DFT results

decomposition of surface-bound CCO to surface-bound C2 and oxygen adatom on Co(0001) | harmonic transition-state theory on optB88-vdW//rev-vdW-DF2 (remark: the same calculation in rev-vdW-DF2 missed its lab check on barriers) | log10 of the forward rate constant in s⁻¹ (200 °C): -8.3 | log10 of the forward rate constant in s⁻¹ (300 °C): -4.8 | log10 of the forward rate constant in s⁻¹ (400 °C): -2.3 | log10 of the backward rate constant in s⁻¹ (300 °C, per site at unit coverages): -2.9
zinc-blende boron phosphide (F-43m), Al(B) center, neutral charge state | HSE06 (partly with r²SCAN force constants) + T-matrix and Boltzmann transport (remark: the same calculation in r2SCAN missed its lab check) | threshold defect concentration (lowering the lattice thermal conductivity at 300 K by 10%): 3.1e+18 cm⁻³ | threshold defect concentration (lowering the lattice thermal conductivity at 300 K by 50%): 7.2e+19 cm⁻³